Calculations on the Gd<sub>3</sub>GaO<sub>6</sub> (110)/KHoS<sub>2</sub> (0001) interface with r²SCAN+rVV10 with HSE06 band edges (remark: 4f levels left out) yield a ΔE<sub>v</sub> (film relative to the substrate) of -2.29 eV and a ΔE<sub>c</sub> (film relative to the substrate) of -0.15 eV.